[rev-vdW-DF2] bare Cu2O(111), ordered monolayer of the amine C6H7N (R-NH2 → RNH2*, R = phenyl), 4.84 molecules per nm², 3 per cell (remark: a non-stoichiometric surface may be more stable; not every molecule is bonded to the surface; includes a rearrangement of the surface): mean number of bonds to the surface = 0.67 per molecule, mean bond length from the molecule's N to the surface's Cu = 1.96 Å
[rev-vdW-DF2] bare Cu(100) substrate, ordered monolayer of the phosphonic acid C6H7O3P (R-PO(OH)2 → RPO3* + H2, R = phenyl), 4.51 molecules per nm², 2 per cell: mean number of bonds to the surface = 4 per molecule, mean bond length from the molecule's O to the surface's Cu = 1.96 Å
[rev-vdW-DF2] clean monoclinic WO3(001), ordered monolayer of the carboxylic acid C13H10O2 (R-COOH → RCOO* + H*, R = biphenyl-4-yl, H* on a surface anion), 1.84 molecules per nm², 1 per cell (remark: protons moved, so the layer isn't quite the equation's product): mean number of bonds to the surface = 1 per molecule, bond length from the molecule's O to the surface's W = 2.25 Å
[rev-vdW-DF2] bare Mo(110), ordered monolayer of the thiol C12H10S (R-SH → RS* + ½ H2, R = biphenyl-4-yl), 3.58 molecules per nm², 1 per cell: mean number of bonds to the surface = 3 per molecule, mean bond length from the molecule's S to the surface's Mo = 2.49 Å
[rev-vdW-DF2] bare Au(111) substrate, ordered monolayer of the thiol C12H10S (R-SH → RS* + ½ H2, R = biphenyl-4-yl), 4.58 molecules per nm², 2 per cell (remark: without the metal adatoms that real thiolates bind; without the herringbone reconstruction): mean number of bonds to the surface = 2.5 per molecule, mean bond length from the molecule's S to the surface's Au = 2.60 Å
[rev-vdW-DF2] clean anatase TiO2(101) surface, ordered monolayer of the thiol C12H10S (R-SH → RS* + H*, R = biphenyl-4-yl, H* on a surface anion), 2.58 molecules per nm², 1 per cell: mean number of bonds to the surface = 1 per molecule, bond length from the molecule's S to the surface's Ti = 2.42 Å
[rev-vdW-DF2] bare W(110) substrate, ordered monolayer of the thiol C2H6S (R-SH → RS* + ½ H2, R = ethyl), 4.04 molecules per nm², 2 per cell: mean number of bonds to the surface = 3 per molecule, mean bond length from the molecule's S to the surface's W = 2.47 Å
[rev-vdW-DF2] (2×1)-reconstructed Si(100) surface with each dimer atom capped by a single H, ordered monolayer of the alkene C8H3F5 (Si-H* + R-CH=CH2 → Si-CH2CH2R*, R = pentafluorophenyl), 3.38 molecules per nm², 2 per cell: mean number of bonds to the surface = 1 per molecule, mean bond length from the molecule's C to the surface's Si = 1.91 Å
[rev-vdW-DF2] hydroxylated α-Al2O3(0001) (15.3 bridging OH/nm²), ordered monolayer of the silanetriol C2H8O3Si (O-H* + R-Si(OH)3 → O-Si(OH)2R* + H2O, R = ethyl), 5.11 molecules per nm², 1 per cell (remark: the silanes aren't cross-linked): mean number of bonds to the surface = 1 per molecule, bond length from the molecule's Si to the surface's O = 1.66 Å
[rev-vdW-DF2] clean monoclinic HfO2(-111), ordered monolayer of the sulfonic acid C6H6O3S (R-SO3H → RSO3* + H*, R = phenyl, H* on a surface anion), 4.58 molecules per nm², 2 per cell: mean number of bonds to the surface = 1.5 per molecule, mean bond length from the molecule's O to the surface's Hf = 2.20 Å
[rev-vdW-DF2] (0001)-oriented alpha-quartz SiO2 substrate with 9.7 geminal surface hydroxyls per nm², ordered monolayer of the silanetriol C12H12O3Si (O-H* + R-Si(OH)3 → O-Si(OH)2R* + H2O, R = biphenyl-4-yl), 4.87 molecules per nm², 2 per cell (remark: the silanes aren't cross-linked; includes a rearrangement of the surface): mean number of bonds to the surface = 1 per molecule, mean bond length from the molecule's Si to the surface's O = 1.65 Å
[rev-vdW-DF2] bare Ru(0001) substrate, ordered monolayer of the carboxylic acid C13H10O2 (R-COOH → RCOO* + ½ H2, R = biphenyl-4-yl), 3.17 molecules per nm², 1 per cell: mean number of bonds to the surface = 2 per molecule, mean bond length from the molecule's O to the surface's Ru = 2.08 Å